α-Al2O3 [R-3c], complex of a N substitutional on O and a N substitutional on O (N_{O}–N_{O}), charge +2, spin 1, about C1 symmetry, nucleus: O with 4 Al at 1.85 to 2.01 Å, 3.24 Å from the atom with the most spin | r2SCAN on HSE06 geometries (remark: in a test radical the isotropic part was over 25% off the all-electron value) | a_iso(¹⁷O): -6.38 MHz | ¹⁷O anisotropic hfi parameter (A∥ − a)/2: -2.89 MHz
quartz (SiO2) [P3_221], O monovacancy (V_{O}), charge +1, spin 1/2, about C1 symmetry, nucleus: O with 2 Si at 1.61 to 1.62 Å, 1.62 Å from the atom with the most spin, the 3rd highest in isotropic coupling's size of 3 such | PBEsol on HSE06 geometries (remark: this charge is never the stable one) | a_iso(¹⁷O): -53.2 MHz | ¹⁷O anisotropic hfi parameter (A∥ − a)/2: -12.5 MHz | ¹⁷O quadrupolar coupling constant CQ: -4.90 MHz | spin-up minus spin-down electron count in the atom's Voronoi cell: 0.079 electrons
monoclinic HfO2 [P2_1/c], interstitial Mo (Mo_{i}), charge -1, spin 1/2, about C1 symmetry, nucleus: O with 3 Hf at 2.12 to 2.17 Å and 1 Mo at 2.14 Å, 2.14 Å from the atom with the most spin | r2SCAN on HSE06 geometries (remark: in a test radical the isotropic part was over 25% off the all-electron value) | a_iso(¹⁷O): -4.81 MHz | ¹⁷O anisotropic hfi parameter (A∥ − a)/2: -5.11 MHz
anatase TiO2 [I4_1/amd], Fe substitutional on Ti (Fe_{Ti}), charge 0, spin 2, about D2d symmetry, nucleus: O with 3 Ti at 1.88 to 2.01 Å, 4.27 Å from the atom with the most spin, mean of 4 alike | HSE06 | a_iso(¹⁷O): -0.11 MHz | ¹⁷O anisotropic hfi parameter (A∥ − a)/2: -0.26 MHz | ¹⁷O quadrupolar coupling constant CQ: -1.28 MHz | η: 0.71 | spin-up minus spin-down electron count in the atom's Voronoi cell: 0.002 electrons | spin-up minus spin-down p occupation in the atom's PAW sphere: 0.001 electrons
ordered Hf0.5Zr0.5O2 [Pc], Ga substitutional on Hf (Ga_{Hf}), polar orthorhombic phase, Hf and Zr in alternate (001) planes, charge +1, spin 1, about C1 symmetry, nucleus: O with 1 Ga at 2.01 Å, 1 Zr at 2.35 Å and 1 Hf at 2.47 Å, with the most spin | HSE06 (remark: a lower, rearranged state exists) | a_iso(¹⁷O): -27.1 MHz | ¹⁷O anisotropic hfi parameter (A∥ − a)/2: -64.6 MHz | ¹⁷O quadrupolar coupling constant CQ: -13.8 MHz | η: 0.36 | spin-up minus spin-down electron count in the atom's Voronoi cell: 0.895 electrons | atomic s spin population ρs (PAW sphere): 0.013 electrons
zincite (ZnO), complex of interstitial H and a Zn monovacancy (H_{i}–V_{Zn}), charge 0, spin 1/2, about C1 symmetry, nucleus: O with 4 Zn at 1.96 to 1.99 Å, 3.03 Å from the atom with the most spin | DD-PBE0 on HSE06 geometries | a_iso(¹⁷O): -2.99 MHz | ¹⁷O anisotropic hfi parameter (A∥ − a)/2: -5.71 MHz | ¹⁷O quadrupolar coupling constant CQ: -0.60 MHz | spin-up minus spin-down electron count in the atom's Voronoi cell: 0.030 electrons
tetragonal SrTiO3 [I4/mcm], Al substitutional on Ti (Al_{Ti}), charge +1, spin 1, about C1 symmetry, nucleus: O with 2 Ti at 1.96 Å and 2 Sr at 2.62 to 2.71 Å, 2.71 Å from the atom with the most spin, mean of 2 alike | r2SCAN on HSE06 geometries (remark: some of the distortion may be the host's own; in a test radical the isotropic part was over 25% off the all-electron value) | a_iso(¹⁷O): -5.92 MHz | ¹⁷O anisotropic hfi parameter (A∥ − a)/2: -5.90 MHz
sinoite (Si2N2O), Fe substitutional on Si (Fe_{Si}), charge -2, spin 2, about C1 symmetry, nucleus: O with 1 Si at 1.56 Å and 1 Fe at 1.88 Å, 1.88 Å from the atom with the most spin | HSE06 | a_iso(¹⁷O): -9.60 MHz | ¹⁷O anisotropic hfi parameter (A∥ − a)/2: -1.12 MHz | ¹⁷O quadrupolar coupling constant CQ: -2.39 MHz | η: 0.11 | spin-up minus spin-down electron count in the atom's Voronoi cell: 0.091 electrons | atomic s spin population ρs (PAW sphere): 0.004 electrons
InGaZnO4 [P2/m], zinc–oxygen divacancy (V_{Zn}–V_{O}), Ga and Zn ordered in rows, charge +1, spin 1/2, on the O site with 2 Ga and 2 Zn at a mean 1.99 Å, about C1 symmetry, nucleus: O with 2 Ga at 1.84 Å and 1 Zn at 2.20 Å, 3.01 Å from the atom with the most spin | DD-PBE0 on HSE06 geometries | a_iso(¹⁷O): -8.36 MHz | ¹⁷O anisotropic hfi parameter (A∥ − a)/2: -7.66 MHz | ¹⁷O quadrupolar coupling constant CQ: -4.69 MHz | spin-up minus spin-down electron count in the atom's Voronoi cell: 0.042 electrons
monoclinic Ga2O3, complex of a native O interstitial and a native O interstitial (O_{i}–O_{i}), charge +1, spin 1/2, about C1 symmetry, nucleus: O with 3 Ga at 1.84 to 1.94 Å, 2.69 Å from the atom with the most spin | DD-PBE0 on HSE06 geometries (remark: this charge is never the stable one) | a_iso(¹⁷O): -2.79 MHz | ¹⁷O anisotropic hfi parameter (A∥ − a)/2: -2.77 MHz | ¹⁷O quadrupolar coupling constant CQ: 6.22 MHz | spin-up minus spin-down electron count in the atom's Voronoi cell: 0.013 electrons
monoclinic ZrO2 [P2_1/c], zirconium–oxygen divacancy (V_{Zr}–V_{O}), charge -3, spin 1/2, on the O site with 3 Zr at a mean 2.09 Å, about C1 symmetry, nucleus: O with 4 Zr at 2.12 to 2.28 Å, 4.93 Å from the atom with the most spin | DD-PBE0 on HSE06 geometries | a_iso(¹⁷O): -5.89 MHz | ¹⁷O anisotropic hfi parameter (A∥ − a)/2: -1.10 MHz | spin-up minus spin-down electron count in the atom's Voronoi cell: 0.009 electrons